Calculated properties

ZrO₂ covered by crystalline HfTiC₂, with 2 O/nm² at the interface
functional: r2SCAN with HSE06 band edges
remark: a learned potential made the glass; doubtful
Schottky barrier height for holes: 4.244 eV

HfO₂ covered by crystalline Zr₃WN₄, with 4.5 O/nm² at the interface
functional: r2SCAN with HSE06 band edges
remark: a learned potential made the glass; doubtful
Schottky barrier height for holes: 3.533 eV

SiO₂/AlN(0001) heterojunction
functional: r2SCAN with HSE06 band edges
remark: a learned potential made the glass; this method missed its lab check
hole injection barrier: 0.41 eV
internal photoemission threshold: 6.15 eV

Al₂O₃ covered by largely disordered Cd₃Al, with 4.5 O/nm² at the interface
functional: r2SCAN with HSE06 band edges
remark: a learned potential made the glass; doubtful
Schottky barrier height for holes: 3.758 eV

amorphous Y0.8B0.2O1.5 on GaN
functional: r2SCAN with hybrid band edges
remark: a learned potential made the glass
hole injection barrier: 1.236 eV

Al₂O₃ covered by crystalline MoZrN₂, with 2 O/nm² at the interface
functional: r2SCAN with HSE06 band edges
remark: a learned potential made the glass; doubtful
Schottky barrier height for holes: 4.052 eV

HfO₂ covered by Tc₃Pt
functional: r2SCAN with HSE06 band edges
remark: a learned potential made the glass; doubtful
Schottky barrier height for holes: 3.555 eV

HfSiO₄ covered by largely disordered Be₃Al, with 2 O/nm² at the interface
functional: r2SCAN with HSE06 band edges
remark: a learned potential made the glass; doubtful
Schottky barrier height for holes: 4.821 eV